DFT results

## 3C-gallium(III) phosphide, hydrogen at an interstitial site paired with a magnesium atom occupying a gallium lattice site, charge -1, spin 1/2, about Cs symmetry, nucleus: Mg with 1 H at 2.13 Å and 4 P at 2.44 to 2.49 Å, part of the defect, 3.92 Å from the atom with the most spin
HSE06 results
remark: this charge is never the stable one; the isotropic part lacks core polarization
isotropic ²⁵Mg hyperfine coupling a: -6.93 MHz
axial ²⁵Mg hyperfine coupling b (A∥ = a + 2b): -0.51 MHz

## TiC (Fm-3m), Bi migration by the vacancy mechanism, on Ti's site, paired with a vacancy of Ti, rich limits set by the pure elements or spontaneous vacancies, ignoring other compounds
optB86b-vdW on r2SCAN geometries results
remark: the same calculation in r2SCAN missed its lab check; a lower path may be missing; diffusion in real samples may be far faster
activation energy of diffusion with equilibrium vacancies (Ti-rich): 7.51 eV
activation energy of diffusion with equilibrium vacancies (C-rich): 6.64 eV

## α-cristobalite SiO2(101) with 4.9 single silanols per nm², reaction O-Sb(OEt)2* + H2O + H2O → O-Sb(OH)(OEt)* + EtOH + H2O (co-reactant's ligand exchange; following O-H* + Sb(OEt)3 → O-Sb(OEt)2* + EtOH; the grafted Sb is bonded to one O of the surface), 1.63 nm² cell
transition-state theory on r2SCAN+rVV10 results
remark: this method missed its lab check on barriers; the products lie above the transition state
log10 of the rate constant of crossing the barrier in s⁻¹ (from the adsorbed state, 100 °C): 3.4
log10 of the rate constant of crossing the barrier in s⁻¹ (from the adsorbed state, 200 °C): 5.1
log10 of the rate constant of crossing the barrier in s⁻¹ (from the adsorbed state, 300 °C): 6.3
log10 of the rate constant of crossing the barrier in s⁻¹ (from the adsorbed state, 400 °C): 7.1

## In-Ga-Zn oxide (amorphous, 2:3:1 metal atomic ratio), Ga atom (bonded to 4 O at 1.86 to 1.90 Å), undefected host, quenched structure no. 3
LAK on r2SCAN geometries results
remark: such values missed their lab check; a learned potential made the glass
quadrupole coupling C_Q of ⁷¹Ga: -11.7 MHz

## bare ruthenium (0001) substrate, band of the rock of CH3 bonded to three Ru (6 modes per cell) at the reacting site after the step AlMe2* → AlMe* + Me* (earlier: AlMe3 monomer dissociates at its bond to Me), supercell cross-section 1.0 nm²
r2SCAN+rVV10 results
remark: not checked against measurements; one Me had left the Al atom beforehand, which the equation doesn't show; the product may have lower forms
infrared intensity (per cell, field normal to the surface): 0.0 km/mol

## a-In-Ga-O (cation ratio In:Ga = 1:5), O atom (bonded to 2 In and 2 Ga at 1.93 to 2.40 Å), undefected host, quenched structure no. 7
r2SCAN with semicore states results
remark: such values missed their lab check; a learned potential made the glass; the sign means little, as η is near 1
quadrupole coupling C_Q of ¹⁷O: -2.63 MHz

## extra H atom at an interstitial site near the amorphous La2O3/amorphous SiO2 interface, depth of 5.3 Å in amorphous La2O3 from interface 2, 1 O neighbor(s) in charge state +1, 3 La neighbor(s) in charge state -1
r2SCAN results
remark: one site in one model; not converged with the cell's size; the same calculation in HSE06 missed its lab check
transition level above valence band of amorphous La2O3 (+1/-1): 2.52 eV

## Al3Ni2 (No. 164), freestanding 1 nm thick membrane with (11-20) surface orientation, made, number of atomic layers N = 5
PBEsol on rescaled r2SCAN geometries results
density of states at the Fermi level: 0.412 states/(eV atom)

## fluorinated monoclinic HfO2(-111), with 18.3 F per nm², one impact of a neutral 5 eV Cl atom, incident along the normal, aimed at a point 0.1 Å from the highest Hf atom, on a line that passes 0.54 Å from F 1.8 Å above the top and 0.10 Å from Hf at the top, slab at 0 K, depths below the host's highest atom, negative above it
r2SCAN molecular dynamics results
remark: one trajectory, not a mean
depth of the projectile (at 1.3 fs): -4.96 Å
depth of the projectile (at 13.3 fs): -4.33 Å
depth of the projectile (at 25.4 fs): -3.71 Å
depth of the projectile (at 35.6 fs): -3.27 Å
depth of the projectile (at 42.8 fs): -3.09 Å
depth of the projectile (at 72 fs): -2.63 Å

## BN (boron nitride), knocked-on nitrogen atom, hexagonal BN structure, atom with 3 B neighbours, 192 atoms at 0 K, lattice from r2SCAN+rVV10, recoil direction [0.76 -1 0.24 -0.22] (24° from a bond), passing 0.6 Å from the B atom 1.3 Å along the path, one run with a 32.6 eV recoil
r2SCAN molecular dynamics results
number of vacant B sites left: 0.00
number of vacant N sites left: 1
number of atoms left out of place (interstitial, shifted or on another element's site): 2
number of atoms that took a like atom's site: 0.00
final distance of the struck atom from its site: 2.5 Å

## ZrC (zirconium monocarbide) (No. 225), iron at an interstitial site
optB86b-vdW on r2SCAN geometries results
remark: not checked against measurements
solution energy (against bulk Fe): 5.42 eV

## the reaction Mo(N(CH3)2)4* → Mo(CH3NCH2)(N(CH3)2)3* + H* on Si-terminated tetragonal MoSi2(112) precovered with 4.8 I per nm², 1.65 nm² cell
RPBE//rev-vdW-DF2 results
remark: the layer rearranges into a higher form than its reference, and a lower one may exist; it binds differently on the clean surface
energy of the transition state less that on the clean surface, both relative to the gas: 0.86 eV

## gas-phase addition pathway from WO2Cl2 + GeH4 to W(GeH3O)(OH)Cl2
PBE0-D3(BJ)//ωB97X-D3(BJ) results
remark: not checked against measurements; strong spin-orbit coupling is left out
reaction enthalpy at 298 K: 68.1 kJ/mol

## am-InGaZnO4, metal with the most spin at an O vacancy holding one H (charge 0; with one electron trapped on metals)
HSE06 on r2SCAN geometries results
remark: not checked against measurements; a learned potential made the glass; this method's Ga and In couplings were 30 to 70% too small in two measured radicals; the isotropic part lacks core polarization; such forms are almost never the stable ones; most sites may ionize in a larger cell; some sites aren't minima in HSE06; some sites ionize in HSE06; some sites have a separate and much higher structure than the next lower charge's
isotropic ¹¹⁵In hyperfine coupling (mean over 21 sites where that is In): 4753 MHz
isotropic ¹¹⁵In hyperfine coupling (lowest of 21 sites where that is In): 1437 MHz
isotropic ¹¹⁵In hyperfine coupling (highest of 21 sites where that is In): 7978 MHz
scatter (1σ) of the isotropic ¹¹⁵In hyperfine coupling (over 21 sites where that is In): 1964 MHz
isotropic ¹¹⁵In hyperfine coupling (mean over the 3 sites where it's bonded to 3 O and 1 H): 5103 MHz
isotropic ¹¹⁵In hyperfine coupling (mean over the 10 sites where it's bonded to 4 O): 5054 MHz

## β-Si3N4(0001) with 6.0 NH2 and 6.0 NH per nm², band of the Si-N stretch of NH2 bonded to Si (2 modes per cell) at the reacting site before the step N-HfCl(NH2)2* + NH3 → N-Hf(NH2)3* + HCl (earlier: HfCl4 binds at N-H and loses Cl as HCl, then NH3 replaces the grafted group's Cl with NH2, releasing HCl (twice)), 1.5 nm² cell
r2SCAN+rVV10 results
remark: such values missed their lab check in r2SCAN+rVV10; less sure, as it couples to atoms that were held
harmonic wavenumber of the band's lowest mode: 824 cm-1
harmonic wavenumber of the band's highest mode: 848 cm-1

## the reaction HCOOH* → HCOO* + H* on Mo(321) precovered with 5.4 I per nm², 1.11 nm² cell
r2SCAN+rVV10//rev-vdW-DF2 results
remark: the same calculation in rev-vdW-DF2 missed its lab check on clean surfaces' barriers
energy of the transition state less that on the clean surface, both relative to the gas: 1.02 eV

## bare Al(111) slab, adsorbed product of the step AlMe2(OiPr) → AlMe(OiPr)* + Me*, adsorption density 0.91 nm⁻²
r2SCAN on r2SCAN+rVV10 geometries results
remark: the product may have lower forms
work function with the adsorbate: 3.59 eV

## In-Ga-Zn oxide (amorphous, 4:1:1 metal atomic ratio), Ga atom (bonded to 4 O; 2.35 Å from the defect) at an O vacancy holding two H (charge 0; as two H on metals; the missing O was bonded to 4 In; nearest metals In at 2.1 Å, In at 2.2 Å, In at 2.3 Å, In at 2.4 Å and Ga at 3.2 Å)
r2SCAN results
remark: not checked against measurements; a learned potential made the glass; with the core hole its sign may differ
initial-state Ga 1s binding-energy shift (relative to its element's mean in the defect-free film): -0.12 eV
initial-state Ga 1s binding-energy shift (relative to the same atom without the defect): 0.01 eV

## Ge (Fd-3m), Pd on Ge's site at the perfect screw dislocation, Burgers vector 1/2⟨110⟩, line along ⟨110⟩, core structure: glide set, reconstructed with a double period, one defect per 16.1 Å of line
HSE06 on r2SCAN geometries results
remark: not checked against measurements; an electronic state is unsure
most stable charge state (at the core, Fermi level 48% of the way up the gap): 0.00 e
most stable charge state (in the bulk, Fermi level 48% of the way up the gap): 0.00 e
transition level above the bulk valence band (+1/0, in the bulk): 0.07 eV
transition level above the bulk valence band (0/-1, in the bulk): 0.44 eV
transition level above the bulk valence band (-1/-2, in the bulk): 0.65 eV

## reaction SiHCl3* → SiHCl2* + Cl* on Co/Si-terminated CoSi(100) precovered with 1.9 (Cp) per nm², cell cross-section 1.56 nm^2
rev-vdW-DF2 results
remark: this method missed its lab check on clean surfaces' barriers; DFT didn't follow the whole path; it binds differently on the clean surface; the clean surface's cell may differ in width
energy of the transition state less that on the clean surface, both relative to the gas: 0.66 eV

## ordered Ga0.875Al0.125As (No. 216), tungsten at an interstitial site, alloy with an ordered atomic arrangement
DD-RSH-CAM results
distance from the W atom to its nearest neighbour, Ga (charge +3): 2.69 Å
distance from the W atom to its nearest neighbour, Ga (charge +2): 2.57 Å
distance from the W atom to its nearest neighbour, Ga (charge +1): 2.55 Å
distance from the W atom to its nearest neighbour, Ga (charge 0): 2.55 Å

## O vacancy with added H and F near the interface of HfO2/SiO2 on Si0.75Ge0.25(001) strained to Si, in amorphous SiO2 on top of Si0.75Ge0.25(001), 0.1 Å away from their boundary, interface 1
HISS results
remark: one site in one model; shallow levels aren't counted
stable charge across the gap of Si0.75Ge0.25: 0.00 e

## Ir (Fm-3m), cleavage through a sheet of Au on Ir sites in the (111) plane, 3.91 Au per nm² or 1 per 4 primitive cells of the plane, neutral cell, cut between atomic planes 2.22 Å apart
r2SCAN results
rigid separation energy (rigidly separated, far apart): 4.390 J/m²

## gas-phase ligand-exchange intermediate (reactants Hf(CH3O)4 + AlCl3, products Hf(CH3O)3Cl + Al(CH3O)Cl2), singlet spin state, old bonds retained alongside the new
PBE0-D3(BJ)//ωB97X-D3(BJ) results
remark: not checked against measurements
enthalpy at 298 K relative to the separated reactants: -192.8 kJ/mol